Calculated properties

Formula, Functional, Work function [eV]
MoAlB MAB phase(010) surface, DFT (r2SCAN), 3.19